Computed values

Crystal  Space group  Case  Theory  Remark  Result
beta-Si$_{3}$N$_{4}$  P6$_{3}$/m, no. 176  germanium substituting for nitrogen, N sublattice position coordinated by 3 Si atoms, mean separation 1.74 Å, total spin magnetization 1 μB (charge state 0), 0 μB (charge state -1), metastable state of the 0 defect  r²SCAN  one charge is never the lowest (negative U); it has rearranged away from the named sites; one vibration describes it poorly; such barriers missed their lab check, and real ones can be far lower  classical barrier for electron capture at charge state 0 (configuration-coordinate diagram) 1.28 eV; electron capture barrier from Marcus theory (initial charge state 0) 0.89 eV
amorphous indium gallium zinc oxide with an atomic ratio of In:Ga:Zn = 2:1:1  -  O atom (bonded to 2 In and 1 Ga; 3.98 Å from the defect) at interstitial H (charge -1; as a hydroxyl; nearest metals Ga at 2.4 Å, Zn at 2.5 Å, In at 2.6 Å, Zn at 2.7 Å and Ga at 3.1 Å)  r²SCAN  not checked against measurements; a learned potential made the glass; metals trap two of the electrons, and in HSE06 such forms are almost never as stable as charge +1; includes a lasting rearrangement of the glass; without the cell's charged background, about 0.2 eV higher per unit of positive charge; with the core hole its sign may differ  initial-state O 1s core-level shift (CLS) from the mean O binding energy in the defect-free film -0.15 eV; initial-state chemical shift of the O 1s XPS binding energy from the same atom's defect-free value 0.05 eV
heavily Sn-doped 4H-SiC (P6_3mc) with 2.78% substitution on the C sublattice (1.3×10²¹ cm⁻³)  -  uncharged dopants in a regular array, each on a hexagonal site next to 4 silicon atoms, r2SCAN lattice as before doping, 3m symmetry at the dopant, SOC ignored  LAK on r2SCAN geometries  not checked against measurements; another form is close in energy, and other methods may prefer it  doping-induced shift of the lowest level of the split conduction band edge -0.135 eV; spectral weight of the lowest level of the split conduction band edge 81 %; shift with doping of the next-to-lowest level of the split conduction band minimum (CBM) 0.078 eV; spectral weight of the second-lowest level of the split conduction band edge 10 %
monoclinic ZrO2  P21/c  Mg on Zr's site next to a vacancy of O, in its lowest form at each charge  HSE06  not checked against measurements  algebraically smallest eigenvalue of P$_{ij}$, the elastic dipole tensor, in the -2 charge state with E$_{F}$ at the valence-band edge (positive if the crystal expands) -6.5 eV; middle principal elastic dipole moment at charge -2, Fermi level at VBM (sign convention: positive expands the crystal) -2.1 eV; largest elastic dipole eigenvalue at charge -2, Fermi energy at the valence-band maximum (positive if the lattice expands) 5.6 eV
amorphous In-Ga-Zn oxide (In:Ga:Zn = 1:1:2)  -  Ga atom (bonded to 4 O at 1.81 to 1.87 Å), defect-free, quenched sample 1  r²SCAN  such values missed their lab check; a learned potential made the glass  C_Q(⁷¹Ga) -10.3 MHz; quadrupolar asymmetry 0.74
3C-SiC:N (F-43m, [N] = 1.5×10²¹ cm⁻³, 3.12% of C sites)  -  periodically doped with neutral impurities, r2SCAN cell parameters from before doping, excluding SOC  LAK on r2SCAN geometries  not checked against measurements  Fermi level position with respect to the conduction band edge (E$_{F}$ − E$_{c}$) 0.608 eV
AlCl₂I on Al-terminated Al₃Ti(110)  -  -  r2SCAN+rVV10//rev-vdW-DF2  the same calculation in rev-vdW-DF2 missed its lab check  binding energy to the surface (negative if bound) -2.26 eV; reaction energy to form it from solid aluminum and gaseous HCl, HI and H$_{2}$ -5.28 eV
(Y, Nb) co-doped SrHfO$_{3}$ perovskite (1 Y and 1 Nb on Hf sites per 8 f.u.)  -  lowest-energy configuration found, zero stress, space group P$\bar{1}$, pseudocubic axes with a ≤ b ≤ c  PBEsol on r2SCAN+rVV10 geometries  not checked against measurements  a-axis Born effective charge averaged over the O atoms -2.74 e; average Born effective charge of O along the b axis -2.77 e; average Born effective charge of O along the c axis -2.73 e
gas-phase reaction SrCp2 + H2O → SrCp(OH) + CpH  -  -  r2SCAN-D4//PBE0-D3(BJ)  not checked against measurements; the saddle lies below the separated products; the barrier from the reactants' complex may be much higher  single-step enthalpy barrier at 298 K from separated reactants -2.3 kJ mol⁻¹
free-standing (101) slab of tetragonal (P42/nmc) HfO$_{2}$ with 6 cation layers  -  indexed on a 3.6 × 3.6 × 5.2 Å cell, bare, doped with 1 Zr for Hf per 45 Å² cell, dopants in the outermost cation layer  r2SCAN on r2SCAN+rVV10 geometries  not checked against measurements; the doped film is only metastable  solution energy (taking up monoclinic ZrO2 and giving off monoclinic HfO2) -0.181 eV per Zr; ΔE$_{vac}$(doped) − ΔE$_{vac}$(undoped) with ΔE$_{vac}$ taken as dopant-side face minus far face -0.03 eV
Si$_{32}$P$_{4}$O$_{74}$ model of phosphosilicate glass with one phosphorus atom per eight silicon atoms  -  reaction P-O + HF → P-F + H-O of one molecule with one P-O bond, P–O scission at a site chosen as representative, 1.57 Å bond, target P bound to 4 O, leaving-group O shared by 1 P and 1 Si with a bridging angle of 132°  r2SCAN+rVV10  the glass is a bond-switching model  ΔZPE of the pre-reaction complex (vs. free molecule + bare glass) 0.08 eV; zero-point energy correction to the reaction energy (relative to the free gas and the empty glass) 0.11 eV
polar orthorhombic (Pca21) HfO2 with Sn on 6.25% of the cation sites  -  (001) film at -2% biaxial strain, one quasi-random Hf30Sn2O64 cell  r²SCAN  not checked against measurements  a-axis lattice constant 5.150 angstrom; b-axis lattice constant 4.927 angstrom; c-axis lattice parameter 5.124 angstrom
the reaction CH3C(CH2)(CH3)NH2* → CH3C(CH2)2NH2* + H* on Mo/N-terminated β-Mo2N(001)  -  -  rev-vdW-DF2  not checked against measurements  surface reaction energy ΔE, each adsorbate in its own cell -0.38 eV
freestanding (101)-oriented HfO$_{2}$ thin film 8 cation layers thick, cut from the ferroelectric orthorhombic Pca2_1 phase  -  top and bottom surfaces each with 3 adsorbed HF per 36 Å² cell, polar direction c  r2SCAN+rVV10  not checked against measurements; it may have no barrier to the lower form; only metastable  cation interlayer distance d_1,2, counted from the positive polar face 1.685 angstrom; cation interlayer distance d_2,3, counted from the positive polar face 1.832 angstrom; cation interlayer distance d_3,4, counted from the positive polar face 1.824 angstrom; cation interlayer distance d_4,5, counted from the positive polar face 1.857 angstrom; cation interlayer distance d_5,6, counted from the positive polar face 1.853 angstrom; cation interlayer distance d_6,7, counted from the positive polar face 1.889 angstrom
CH$_{2}$C(O)O on the (10$\bar{1}$1) surface of ruthenium  -  -  optB88-vdW//rev-vdW-DF2  the same calculation in rev-vdW-DF2 missed its lab check  formation energy E$_{f}$ with respect to gaseous CH$_{4}$, H$_{2}$O and H$_{2}$ 1.26 eV
H2O impurity (one molecule, intact or as two OH) in underdense amorphous InGaZnO$_{4}$ (5.53 g/cm³)  -  at a site beside a void where it rests at charge 0 as two hydroxyls, with O bonded to Ga at 1.87 Å, Zn at 1.94 Å, and O bonded to Zn at 2.02 Å, Zn at 2.02 Å, In at 2.42 Å  DD-PBE0  a learned potential made the glass; not checked against measurements, and a related check on crystals missed; one site in one model  relative energy of the two-OH form (intact molecule taken as zero) -0.01 eV